β-Ga2O3 [C2/m], Os on the Ga site, charge +2, spin 3/2, on the Ga site with 6 O at a mean 2.00 Å, about Cs symmetry, nucleus: Ga with 4 O at 1.81 to 1.90 Å, 3.41 Å from the atom with the most spin, mean of 2 alike; HSE06 (remark: the isotropic part lacks core polarization); gallium-69 hyperfine parameter along the principal axis of weakest coupling: 10.4 MHz; intermediate-magnitude principal value of the ⁶⁹Ga hyperfine tensor: 10.6 MHz; largest-magnitude principal value of the ⁶⁹Ga hyperfine tensor: 15.2 MHz
wurtzite GaN [P63mc], Li at an interstitial site next to Cd on the Ga site, charge +1, spin 1/2, about Cs symmetry, nucleus: Ga with 4 N at 1.94 to 1.95 Å, 3.49 Å from the atom with the most spin; HSE06 (remark: the isotropic part lacks core polarization); gallium-69 hyperfine parameter along the principal axis of weakest coupling: -20.1 MHz; intermediate-magnitude principal value of the ⁶⁹Ga hyperfine tensor: -21.4 MHz; largest-magnitude principal value of the ⁶⁹Ga hyperfine tensor: -21.4 MHz
zinc-blende GaAs [F-43m], Ga on the As site next to As on the Ga site, charge -1, spin 1/2, about C3v symmetry, nucleus: Ga with 4 As at 2.44 to 2.46 Å, 2.46 Å from the atom with the most spin, mean of 6 alike; HSE06 (remark: this charge is never the stable one; rough, as it's sensitive to the k-mesh; the isotropic part lacks core polarization); gallium-69 hyperfine parameter along the principal axis of weakest coupling: 31.9 MHz; intermediate-magnitude principal value of the ⁶⁹Ga hyperfine tensor: 33.6 MHz; largest-magnitude principal value of the ⁶⁹Ga hyperfine tensor: 40.9 MHz
zinc-blende GaP [F-43m], Ga on P's site, charge -1, spin 1/2, about Cs symmetry, nucleus: Ga with 4 P at 2.36 Å, 6.01 Å from the atom with the most spin, mean of 2 alike; HSE06 (remark: the isotropic part lacks core polarization); gallium-69 hyperfine parameter along the principal axis of weakest coupling: 42.1 MHz; intermediate-magnitude principal value of the ⁶⁹Ga hyperfine tensor: 43.0 MHz; largest-magnitude principal value of the ⁶⁹Ga hyperfine tensor: 59.4 MHz